| crystal | symmetry | system | method | remark | result |
|---|---|---|---|---|---|
| Mo2Hf2C3Si | P3m1, trigonal | - | hybrid DFT (HSE06) | - | heat of formation -0.48 eV atom⁻¹ |
| Ga2CoFe4 | R-3m, rhombohedral | Os replacing Fe (next to 3 Co, 7 Fe and 4 Ga), 1 in 16 | N12 | doubtful | net spin magnetic moment per cell 34.76 μB |